DFT results

At the DFT (r2SCAN) level, Sn2Cu2NiSb2 (space group Cm) (remark: doubtful: it includes the strain energy of another functional's geometry) shows an energy of mixing from NiCu2Sn4 and NiCu2Sb4 in the R-3m structure of 17.20 meV/atom.